HfOsSi (No. 189) (+1.2% [11-20] uniaxial strain) was studied in r2SCAN, where its unit cell dimension a equals 6.612 Å, its c lattice constant equals 3.699 Å, its D_calc equals 14.02 g/cm3, its average nearest-neighbor distance ⟨dNN⟩ equals 2.567 Å, its shortest center-to-vertex distance in the Si coordination polyhedron equals 2.465 Å and its d_max from Si to its first coordination shell equals 2.761 Å.